Calculated properties

## cubic FeScF6 (space group Fm-3m)
r2SCAN+U results
density-of-states mass of conduction electrons: 29 m_e
effective density of states in the conduction band at room temperature: 3.9e+21 per cm³
E(next same-spin CB) − E(lowest CB): 0.00 eV
hole effective mass: 19 m_e
hole density-of-states effective mass: 28 m_e
effective density of states at the valence band edge at room temperature: 3.7e+21 per cm³

## orthorhombic Sr3VN3 (space group Cmcm)
r²SCAN results
density-of-states mass of conduction electrons: 1.4 m_e
effective density of states in the conduction band at room temperature: 4e+19 per cm³
energy separation to the next conduction band: 0.13 eV
hole effective mass: 3.3 m_e
hole density-of-states effective mass: 10 m_e
effective density of states at the valence band edge at room temperature: 8.5e+20 per cm³

## cubic Ra2LaSbO6 (space group Fm-3m)
r²SCAN results
density-of-states mass of conduction electrons: 0.39 m_e
effective density of states in the conduction band at room temperature: 6e+18 per cm³
energy separation to the next conduction band: 0.82 eV
hole effective mass: 3.1 m_e
hole density-of-states effective mass: 12 m_e
effective density of states at the valence band edge at room temperature: 1.1e+21 per cm³

## monoclinic (AsCl3)3(Cl2) (space group Cm)
r2SCAN+rVV10 results
density-of-states mass of conduction electrons: 24 m_e
effective density of states in the conduction band at room temperature: 3e+21 per cm³
energy separation to the next conduction band: 1.30 eV
hole effective mass: 3.9 m_e
hole density-of-states effective mass: 5.4 m_e
effective density of states at the valence band edge at room temperature: 3.1e+20 per cm³